Calculated properties

Within PBEsol ΔSCF on r²SCAN+rVV10 geometries, a surface Ga atom (bonded to 3 O, and to O of the adsorbate; 1.2 Å below the adsorbate-free surface's top heavy atom) beside intact adsorbed AlMe2(OiPr) on a-InGaZnO4 with OH coverage of 6.9 nm⁻² (coverage 0.86 per nm²) (remark: its lab check passed, but had no case like this; one small patch, and a learned potential made the glass; the surface is metastable, as it has a lower form; a bond of the surface opens) is found to have a Ga 2p3/2 core-level shift with respect to the substrate line of 0.60 eV.